DFT results

formula & symmetry & theory & mean interband ε2 from 800 to 2500 nm \\
\hline
La1 Ni1 Pt1 & P$\bar{6}$m2 & DFT (r2SCAN) & 28 \\